Task: estimate the RPBE ΔSCF on r2SCAN+rVV10 geometries result for an F atom (bonded to Al of the surface; one of 2 alike) of reacted F2 (split into 2 × F (on Al)) on bare Al(111) (coverage 0.91 per nm²) (remark: not checked against measurements; other products may be lower).
Answer: core-level F 1s binding-energy shift (relative to F bonded to F in gaseous F2, after adding the adsorbate-free surface's work function) -8.93 eV

Task: estimate the PBEsol ΔSCF on r2SCAN+rVV10 geometries result for an F atom (bonded to Ti of the surface; F-surface Ti 1.75 Å) of reacted XeF2 (split into Xe (with no bond to the surface) and 2 × F (on Ti)) on clean (101) face of TiO₂ in the anatase structure (coverage 0.86 per nm²) (remark: not checked against measurements; other products may be lower).
Answer: core-level F 1s binding-energy shift (relative to F bonded to Xe in gaseous XeF2) -1.75 eV

Task: estimate the HSE06 ΔSCF on r2SCAN+rVV10 geometries result for an F atom (bonded to As of the surface) of reacted XeF2 (split into Xe (with no bond to the surface), F (on Ga) and F (on As)) on bare (110) face of GaAs (coverage 0.74 per nm²) (remark: not checked against measurements; other products may be lower).
Answer: core-level F 1s binding-energy shift (relative to F bonded to Xe in gaseous XeF2) -1.93 eV

Q: What does HSE06 ΔSCF on r2SCAN geometries give for Ba on Hf's site next to F on O's site in monoclinic HfO2 (space group P21/c) (charge -1, on the O site with 3 Hf at 2.04 to 2.14 Å, atom: F with 2 Hf at 2.05 to 2.19 Å, 2 O at 2.39 to 2.56 Å and 1 Ba at 2.42 Å, part of the defect) (remark: such values missed their lab check, which had only other elements)?
A: The core-level F 1s binding-energy shift (relative to F on O's site at charge +1) is -0.78 eV.